Calculated properties

formula & symmetry & case & functional & volume per atom [Å3/atom] \\
\hline
YSc$_{2}$N$_{3}$ & I4/mmm & under biaxial strain of +1.6% in the (001) plane & PET-OMat-S (machine-learned potential) & 13.0 \\